At the PBEsol (partly with r2SCAN force constants) + T-matrix and Boltzmann transport level, interstitial Au in 3C-SiC (space group F-43m) (charge +1, no free-carrier scattering) (remark: the same calculation in r2SCAN missed its lab check on dopants that give free carriers; the defect's scattering is probably a little low; from a small supercell, whose images affect the defect strongly) shows a κ_L at 300 K with 1 × 10¹⁷ defects/cm³ of 478 W/(m K), a phononic thermal conductivity at 300 K with 1 × 10¹⁸ defects per cubic centimeter of 448 W/(m K), a κ_lat(300 K) at a defect concentration of 1×10¹⁹ cm⁻³ of 322 W/(m K) and a phonon thermal conductivity at 300 K and a defect density of 1 × 10²⁰ cm⁻³ of 118 W/(m K).